Calculations on the point defect Ru_Fe in monoclinic FeSb₄ in No. 5 (1/6 substitution) with DFT (r2SCAN) yield a ΔE_sub of -1.18 eV.
Calculations on the point defect Ge_O (site 3 of 4) in orthorhombic NbO₅V in No. 62 (1/20 substitution) with DFT (r2SCAN) yield a ΔE_sub of 5.64 eV.